First-principles data

Cu₇YCa₇TlF₃₂ (P2, no. 3) was studied in r2SCAN+U (remark: the magnetic order is undecided), where its magnetic moment equals 0.02 μB/atom.
Within DFT (r2SCAN), lanarkite-type dilead molybdate is found to have a magnetic moment of 0.00 μB/atom.